- InAlP2 (space group P-4m2), C on Al's site: DD-RSH-CAM d_NN(C–P) at q = +1 1.98 Å, off-center displacement of C (charge state +1) 0.00 Å, d_NN(C–P) at q = 0 1.85 Å, off-center displacement of C (charge state 0) 0.61 Å, d_NN(C–P) at q = -1 1.80 Å, off-center displacement of C (charge state -1) 0.83 Å